Calculated properties

O$_{3}$Pa$_{2}$S [#224]; MACE-MPA-0 (machine-learned potential) (remark: doubtful: the cell and its end members may not have kept one structure); energy of mixing from PaO2 and PaS2 in the Fm-3m structure 371.7 meV/atom